formula	space group	system	functional	remark	highest Γ-point phonon frequency [cm^-1]
Nb3Ti4Mo	P4/mmm	-	PET-OMat-S (machine-learned potential)	without LO-TO splitting	229
MgZr2Al	P4/mmm	-	HSE06	without LO-TO splitting	295
InSbGeTe4	#160	+1% biaxial strain parallel to (0001)	r2SCAN+rVV10	without LO-TO splitting	169
Nb2PdSi2	#71	+1.5% [100] uniaxial strain, lateral dimensions fixed	r2SCAN	without LO-TO splitting	472